Calculated properties

CdAtCl in C2 was studied in WC (remark: doubtful: it includes the strain energy of another functional's geometry), where its enthalpy of mixing ΔH_mix from the I4̄2d end members CdAt₂ and CdCl₂ equals 4.28 meV/atom.